DFT results

| Crystal | System | Theory | Remark | Result |
|---|---|---|---|---|
| (112) slab of tetragonal WSi$_2$ with one Ge atom substituted at the W site 1.2 Å below its Si-terminated surface | off-site relaxation of Ge | BEEF-vdW on rescaled rev-vdW-DF2 geometries | the same calculation in rev-vdW-DF2 missed its lab check on pure metals; a host atom moved far off its site; metastable, as the impurity lies lower away from the site | substitution energy of Ge for W relative to bulk Ge and bulk W 2.66 eV; impurity segregation energy, E(this site) − E(same site type 5.1 Å deep) -1.45 eV |
| Al-terminated RuAl(100) with one Al atom in the surface plane replaced by Sb | - | RPBE on rescaled rev-vdW-DF2 geometries | the same calculation in rev-vdW-DF2 missed its lab check on pure metals | substitution energy of Sb for Al (Sb referenced to gas-phase SbH$_3$ minus 3/2 H$_2$, Al to solid Al) -0.97 eV; impurity segregation energy, E(this site) − E(same site type 5.8 Å deep) -1.05 eV |